{"compound": "dangling bond on an N atom bonded to two Ga and one Al, near Si₃N₄/polar-Al₀.₂₅Ga₀.₇₅N interfaces", "system": "0.9 Å into the Al0.25Ga0.75N from interface 2, the N face, (000-1), of Al0.25Ga0.75N against Si3N4, total charge +1, reaction: N-H + H on an anion → bare N + H2", "method": "HSE06 hybrid DFT", "remark": "one path at one site in one model; not checked against measurements", "initial state (IS) energy with the zero set at the noninteracting neutral dangling bond, gas-phase H₂ and Al₀.₂₅Ga₀.₇₅N valence-band-edge hole [eV]": -6.18}
{"compound": "fluorinated α-Al2O3(0001), with 10.2 F per nm²", "system": "reaction Al(NMe2)2* + F* + HNMe2(g) → Al(NMe2)3* + HF(g) at a top Al atom (originally bonded to 3 F and 3 O), in a rebuilt form of the surface, 1.37 nm² cell", "method": "ωB97M-V//r2SCAN+rVV10", "remark": "not checked against measurements; a state may be metastable; the surface has many rebuilt forms, and lower ones may exist", "reaction energy for uptake of the ligand [eV]": 1.50}